{"compound": "NaBaAlF6", "space_group": "Pna2_1, No. 33", "method": "r2SCAN", "splitting of the top two valence bands [eV]": 0.00}
{"compound": "Cs5Rb3Cl8", "space_group": "R-3m", "method": "r2SCAN+rVV10", "splitting of the top two valence bands [eV]": 0.00}